Computed values

compound	symmetry	system	theory	remark	result
bare Ru(0001)	-	C atom (bonded to H and 2 C, and to 2 Ru of the surface; one of 2 alike) of intact adsorbed Pt(MeCp)Me3, coverage 0.99 per nm²	RPBE ΔSCF on r²SCAN+rVV10 geometries	not checked against measurements; partly dissociated, with a bond stretched by over 18%; at best metastable, as a reacted form is lower	core-level C 1s binding-energy shift (relative to C bonded to H, 2 C and Pt in gaseous Pt(MeCp)Me3, 1.43, 1.43 and 2.33 Å from its heavy neighbours, after adding the adsorbate-free surface's work function) -0.49 eV
copper (Cu)	Fm-3m, no. 225	adsorbed H* on the (111) facet, vicinal (332) face without reconstruction, 11.7 Å terraces separated by close-packed B ledges (triangular microfacets), one H per 7.6 Å of ledge, occupying an fcc hollow at the centre of the terrace and bonding to 3 terrace Cu	DFT (PBEsol)	converged only to about 0.04 eV	change in work function (Φ − Φ_clean) 0.03 eV
SiH2Cl2 adsorbed on Ni/Si-terminated NiSi(111) precovered with 0.6 iPr-dad per nm²	-	1.54 nm² cell, iPr-dad: 1,4-diisopropyl-1,4-diazabutadiene	RPBE//rev-vdW-DF2	the same calculation in rev-vdW-DF2 missed its lab check on clean surfaces; the clean surface's cell may differ in width	adsorption energy relative to that on the clean surface (positive = destabilized) -0.09 eV
In-Ga-Zn oxide (amorphous, 4:2:3 metal atomic ratio)	-	O atom (bonded to 2 In and 1 Ga at 1.84 to 2.09 Å), pristine structure from quench run 1	LAK on r²SCAN geometries	such values missed their lab check; a learned potential made the glass	¹⁷O quadrupolar coupling constant C_Q 3.93 MHz
atomic O adsorbed on α-cristobalite SiO2(101) with 4.9 Si-H per nm²	-	coverage 0.61 per nm², reacted: OH (with H from the surface, on Si)	r²SCAN+rVV10	not checked against measurements; other products may be lower	reaction energy for chemisorption from the gas, with reaction at the surface (negative = exothermic) -6.43 eV
non-crystalline InGaZnO₄	-	In atom (with a share of the trapped electrons; neighbours O at 2.17, 2.20, 2.22 and 2.25 Å; nearest metal In at 2.84 Å; 2.03 Å from the defect) at an O vacancy (charge 0; the missing O was bonded to 2 In, 1 Ga and 1 Zn; nearest metals In at 2.0 Å, In at 2.1 Å, Ga at 2.4 Å, Zn at 2.4 Å and In at 3.2 Å)	r2SCAN meta-GGA	a learned potential made the glass	ns(defect) − ns(no defect) within the same atom's sphere 0.13
RhCl(CO)₂(ads) → RhCl(CO)(ads) + CO(ads) on mixed-terminated (Al/Rh) RhAl(110)	-	-	r²SCAN+rVV10//rev-vdW-DF2	the same calculation in rev-vdW-DF2 missed its lab check; it probably has a faster way to split	activation barrier relative to the adsorbed reactant 0.21 eV; transition-state energy referenced to the vapor-phase reactant -3.49 eV
gas-phase dissociative electron attachment e⁻ + MgH(tBu) → MgH⁻ + tBu	-	-	CCSD(T)//ωB97X-D3(BJ)	not checked against measurements	thermochemical threshold at 0 K 1.27 eV
MoOCl₄ on an otherwise clean Mo(110) surface	-	coverage 0.89 per nm², reacted: split into MoOCl (on Mo) and 3 × Cl (on Mo), 3 Mo-Cl bonds opened	r²SCAN+rVV10	-	Bader net charge of the original adsorbate -3.15 e; change in work function on adsorption (ΔΦ) -0.37 eV
oxidative addition Ru(CO)₃(g) + CH₃CH₂I(g) → Ru(C₂H₅)I(CO)₃(g)	-	-	transition-state theory with Eckart tunneling on PW6B95-D3(BJ)//ωB97X-D3(BJ)	the same calculation in ωB97M-V missed its lab check on rates; a lower saddle may exist; part of the path wasn't followed, so the barrier may be higher; overstated, as the saddle lies below the reactants; may be far slower at low pressure; backside and radical paths weren't searched	log10 of the high-pressure-limit rate constant (cm³ molecule⁻¹ s⁻¹) at 100 °C -9.6; log10 of the high-pressure-limit rate constant (cm³ molecule⁻¹ s⁻¹) at 200 °C -9.7; log10 of the high-pressure-limit rate constant (cm³ molecule⁻¹ s⁻¹) at 300 °C -10.2; log10 of the high-pressure-limit rate constant (cm³ molecule⁻¹ s⁻¹) at 400 °C -10.9
wurtzite zinc(II) oxide	P6₃mc, no. 186	Cd_Zn, uncharged defects at 1E20/cm3, mean over crystal directions	HSE06 (partly with r²SCAN force constants) + T-matrix and Boltzmann transport	the same calculation in r2SCAN missed its lab check	lattice contribution to the thermal conductivity at 200 K 59.1 W/mK; lattice contribution to the thermal conductivity at 400 K 28.4 W/mK; lattice contribution to the thermal conductivity at 600 K 18.3 W/mK
amorphous HfO₂ surface with an OH density of 6.7 nm⁻²	-	reaction [C2H5O]* + Hf(OtBu)4 → OtBu* + [C2H5O]Hf(OtBu)3 (Hf(OtBu)4 = tetrakis(tert-butoxo)hafnium) at a full inhibitor layer of ethanol (bound by EtOH + OH* → C2H5O* + H2O; 5.9 per nm²), 1.19 nm² periodic slab model	HSE06-D3(BJ)//r²SCAN+rVV10	not checked against measurements; from a constrained structure, not a true saddle; one patch of a glass that a learned potential made; the constraint may raise the top	apparent barrier (transition state vs. separated reactants) 2.07 eV
diamond cubic elemental silicon	-	Au_Si-C_Si associate, charge 0, spin 1/2, about Cs symmetry, nucleus: Si with 4 Si at 2.35 to 2.37 Å, 3.88 Å from the atom with the most spin, mean of 2 alike	r²SCAN on HSE06 geometries	-	Voronoi spin population of the atom 0.035 electrons
C₆H₆ adsorbed on the N/Ti termination of TiN(100)	-	-	detailed balance with unit sticking on r²SCAN+rVV10//rev-vdW-DF2	the same calculation in rev-vdW-DF2 missed its lab check on binding energies	log10 k_des (s⁻¹) at 200 °C 7.6; log10 k_des (s⁻¹) at 300 °C 8.9; log10 k_des (s⁻¹) at 400 °C 9.7
aqueous cleavage of the Si-Si bond of Si(SiH3)(CH3)(OH)-SiH3 (a cluster model of silicon with carbon) by HF2⁻	-	explicit solvation by 3 further H2O, 1 mol dm⁻³ etchant, by an associative mechanism	ωB97M-V/SMD//B3LYP-D4	this method missed its lab check; the change with temperature is unreliable	Gibbs free energy barrier at 80 °C (largest rise from the reactants or any preceding minimum) 73.5 kJ/mol; log10 of the reaction rate per bond in 1/s from the Eyring equation at 80 °C with 1 M etchant 2.0
indium(III) phosphide (InP)	F-43m, no. 216	(111)[-1-12] shear loading, all other σij = 0	HSE06 on r²SCAN geometries	the same calculation in r2SCAN missed its lab check; in r2SCAN an instability sets in before the peak	theoretical shear strength estimated at the r2SCAN peak-stress strain 9.38 GPa
CH₃NH₂* → CH₃* + NH₂* on Ru/Si-terminated RuSi(110) with the CsCl structure	-	-	r²SCAN+rVV10//rev-vdW-DF2	not checked against measurements	reaction energy for separately adsorbed reactants and products 0.48 eV
hexagonal wurtzite Al₀.₆₇Sc₀.₃₃N with a cation-site Ca fraction of 4.17% and an anion-site O fraction of 4.17%	-	fully relaxed, single Al₃₀Sc₁₆Ca₂N₄₆O₂ SQS, single domain	r²SCAN+rVV10	not checked against measurements	33 component of the piezoelectric stress tensor e 2.89 C/m²; 31 component of the piezoelectric stress tensor e -0.80 C/m²; 15 component of the piezoelectric stress tensor e -0.24 C/m²; e31,f -2.89 C/m²
amorphous In-Zn-O with In:Zn = 1:2	-	In atom (bonded to 6 O at 2.14 to 2.27 Å) (the lower in coupling of 2 such), pristine structure from quench run 2	LAK on r²SCAN geometries	such values missed their lab check, which had only other elements; a learned potential made the glass	¹¹⁵In NMR quadrupolar coupling parameter C_Q -145 MHz
the reactant complex of the gas-phase protolysis WH2Cp2 + HCl → WHCp2Cl + H2	-	singlet	ωB97X-D3(BJ)	-	entropy with respect to the infinitely separated reactants (298 K, 1 bar) -126.6 J/(mol K); Σq_Hirshfeld (atoms of reactant 1) 0.10 e
alpha-germanium	-	Hg_Ge, total spin moment of 2 μB in the 0 charge state and 1 μB in the -1 charge state	HISS	the spin is unsure; a real capture probably passes through an excited state; the carrier changes its orbital on the way; from an extrapolated curve; such barriers missed their lab check, and real ones can be far lower	classical hole capture barrier at charge -1 from the configuration coordinate diagram 0.04 eV
reaction RhO(MeCp)* → RhO* + (MeCp)* on Rh(111)	-	-	RPBE//rev-vdW-DF2	close to its periodic image, so may depend on the cell's size; DFT didn't follow the whole path	activation barrier relative to the adsorbed reactant 1.42 eV
alpha-trisilicon tetranitride	-	Taᵢ	HSE06 hybrid DFT	a lower state may be missing; this method missed its lab check on levels	emission FWHM at 300 K for electron capture in charge state +2 0.53 eV
the gas-phase dissociative electron attachment e⁻ + GaH2Br → GaHBr⁻ + H	-	-	ωB97M-V//ωB97X-D3(BJ)	not checked against measurements	thermochemical threshold at 0 K 1.19 eV